{"compound": "K2ScTlCl6", "space_group": "R3", "system": "R3 order with 80% unlike pairs", "method": "PET-OMat-S (machine-learned potential)", "enthalpy of formation [eV/atom]": -2.0}
{"compound": "C2As2F12N2Te4", "space_group": "P21/c", "system": "at 2 GPa", "method": "DFT-LDA", "calculated bandgap energy [eV]": 1.4}